* SnSiO<sub>4</sub> (Cmmm), under +6.75% shear between [001] and [010]: LDA lowest zone-center optical phonon frequency (negative if imaginary) 133.3 cm⁻¹, direction-averaged optical dielectric constant 4.048, static refractive index n(0) averaged over directions 2.012